Computed values

crystal & space group & system & method & remark & result \\
\hline
BaSrMgZnSi$_{2}$ & Pmm2 & superlattice period 1 + 1 & r2SCAN+rVV10 & doubtful & index of refraction at 589 nm 4.622 \\
Ti3Mn3O & P31m & 1 + 1 superlattice & HSE & doubtful & magnetic moment 1.24 Bohr magnetons per atom \\